DFT results

[r2SCAN+rVV10] VCu3P2 in R-3m: ΔE_f = -0.19 eV per atom
[r²SCAN] RaTl2GePo4 in P-421c: net magnetization = 0.00 μB per atom
[HSE] NaAgMoO4 in Imma: ΔE_f = -1.62 eV per atom
[r²SCAN] Ta3MoMn4 in Im-3m: bulk modulus = 261 GPa